Calculated properties

gas-phase ion-pair formation e⁻ + GeH3(NMe2) → GeH3⁻ + NMe2⁺ (rearranged) + e⁻ by CCSD(T)//ωB97X-D3(BJ) (remark: not checked against measurements) -> thermochemical threshold energy at 0 K 7.21 eV
lone Al adatom on an Pb-doped Al(111) surface (1/4 of top-layer sites substituted) by RPBE (remark: the same calculation in r2SCAN+rVV10 missed its lab check on metal adatoms; the adatom is metastable, as it's lower once it enters or rearranges the surface; the added element's arrangement is assumed) -> adsorption energy from the free atom (negative if bound) -2.525 eV
bare Pt(111), reaction Ta(NMe2)5 → Ta(NMe2)4* + NMe2* (dissociative adsorption), 1.07 nm² cell by r2SCAN+rVV10 (remark: not checked against measurements; a structure isn't fully relaxed; its electronic state is in doubt) -> reaction energy (from the separated reactants to the product, at the best site found) -3.25 eV
the gas-phase protolysis Pt(MeCp)(CH3)F2 + HF → Pt(MeCp)F3 + CH4 by transition-state theory with Eckart tunneling on PW6B95-D3(BJ)//ωB97X-D3(BJ) (remark: the same calculation in ωB97M-V missed its lab check on rates) -> log10 of the rate constant in cm³ molecule⁻¹ s⁻¹ (100 °C, high-pressure limit) -35.5, log10 of the rate constant in cm³ molecule⁻¹ s⁻¹ (200 °C, high-pressure limit) -30.8, log10 of the rate constant in cm³ molecule⁻¹ s⁻¹ (300 °C, high-pressure limit) -27.7, log10 of the rate constant in cm³ molecule⁻¹ s⁻¹ (400 °C, high-pressure limit) -25.4
amorphous-state HfOF2, reaction Hf* + 4 F* + 4 HI(g) → Hf vacancy + HfI4(g) + 4 HF(g) at a top Hf atom (originally bonded to 6 F), A = 1.39 nm² per surface cell by HSE06-D3(BJ)//r2SCAN+rVV10 (remark: r2SCAN+rVV10 missed its lab check on which materials etch; one site of one small amorphous model) -> overall reaction energy per atom removed 3.37 eV
Ir(hfac)(CO)2 adsorbed on Ir(211) precovered with 1.1 hfac per nm², 1.82 nm² cell, hfac: hexafluoroacetylacetonate by rev-vdW-DF2 -> shortest bond from adsorbate Ir to surface Ir 2.54 Å, shortest bond from adsorbate C to surface Ir 2.06 Å, shortest bond from adsorbate O to surface Ir 2.00 Å, longest Ir-C bond length within the adsorbate 2.16 Å, longest C-O bond length within the adsorbate 1.35 Å, longest C-C bond length within the adsorbate 1.56 Å
a-SiO2 at a surface coverage of 4.1 OH/nm², reaction O-H* + MgCp2 → O-Mg(C5H5)* + CpH (first ligand exchange), lateral cell size 1.45 nm² by HSE06-D3(BJ)//r2SCAN+rVV10 (remark: one patch of a glass that a learned potential made; the reference surface relaxed to a lower form) -> lowest unoccupied level of the slab (after the step, with any gaseous product gone, relative to vacuum) -1.49 eV
hafnium zirconate (HfZrO4) [Pc], nitrogen–nitrogen complex (N_O–N_O), polar orthorhombic phase, Hf and Zr in alternate (001) planes, charge +1, spin 1/2, on the O site with 1 Hf and 2 Zr at a mean 2.11 Å and the O site with 1 Hf and 2 Zr at a mean 2.11 Å, about C1 symmetry, nucleus: O with 2 Hf at 2.13 to 2.25 Å and 2 Zr at 2.13 to 2.26 Å, 3.13 Å from the atom with the most spin by HSE06 -> isotropic ¹⁷O hyperfine coupling a -4.04 MHz, axial ¹⁷O hyperfine coupling b (A∥ = a + 2b) -1.61 MHz, quadrupole coupling eQVzz/h of ¹⁷O -0.87 MHz, field-gradient asymmetry η 0.35, net spin on the atom (in its Voronoi cell) 0.006 electrons, net p spin on the atom (in its PAW sphere) 0.005 electrons
reaction ZrCp2Cl2* + Al(CH3)3* → ZrCp2Cl* + Al(CH3)3Cl* on Al-terminated D023-ZrAl3(110) by harmonic transition-state theory on RPBE//rev-vdW-DF2 (remark: the path may rise further; only an estimate, as no saddle converged) -> log10 of the forward rate constant in s⁻¹ (200 °C, per site at unit coverages) 5.1, log10 of the forward rate constant in s⁻¹ (300 °C, per site at unit coverages) 6.6, log10 of the forward rate constant in s⁻¹ (400 °C, per site at unit coverages) 7.7, log10 of the backward rate constant in s⁻¹ (300 °C, per site at unit coverages) 6.5
GaN(10-10) fully covered with Ga-NH2 and N-H groups (one NH2 per top Ga, one H per top N), Cl atom (bonded to Hf; one of 2 alike) of intact adsorbed HfCl4, coverage = 1.01/nm2 by HSE06 ΔSCF on r2SCAN+rVV10 geometries (remark: not checked against measurements) -> core-level Cl 2p3/2 binding-energy shift (relative to Cl bonded to Hf in gaseous HfCl4) -3.63 eV
copper (Cu) [Fm-3m], pair of substitutional nickel (replacing copper) and interstitial carbon atoms, 4.03 Å pair in a 108-site cell, 1 host atom common to both first shells, C–Cu coordination number 6 by r2SCAN -> change in the relaxation volume on pairing 0.0 Å³, largest displacement of a host atom 0.12 Å, Bader charge of Ni -0.07 e, shortest Ni-Cu distance 2.46 Å, displacement of Ni off the lattice site 0.04 Å, Bader charge of C -0.93 e
one Ir adatom on the Ti(0001) surface biaxially compressed by 3% by RPBE (remark: not checked against measurements; probably depends on the cell's size; the program warned about an electronic state; the clean slab's structure differs between functionals) -> hopping diffusion barrier in the easiest direction 0.305 eV